{"compound": "InGaZnO₄ with an amorphous structure", "system": "In atom (bonded to 6 O; 3.86 Å from the defect) at an O vacancy holding one H (charge -1; as H on metal; the missing O was bonded to 1 In, 1 Ga and 1 Zn; nearest metals Zn at 2.0 Å, In at 2.1 Å, Ga at 2.2 Å, Ga at 2.6 Å and Ga at 2.9 Å)", "method": "LAK on r2SCAN geometries", "remark": "such values missed their lab check, which had only other elements; a learned potential made the glass; it may ionize in a larger cell; metals trap two of the electrons, and in HSE06 such forms are almost never as stable as charge +1", "¹¹⁵In C_Q [MHz]": 189}